r2SCAN with the gap of HSE06, with independent particles predicts that Tl2CuBr4 (P4/mmm) has an extinction coefficient κ of the film at a wavelength of 193 nm of 1.43 and a Re(ñ) of the film at 193 nm of 2.33. r2SCAN with the gap of HSE06, with independent particles predicts that Ga2SiTe (I-42d) has an extinction coefficient κ of the film at a wavelength of 193 nm of 2.62 and a Re(ñ) of the film at 193 nm of 1.12.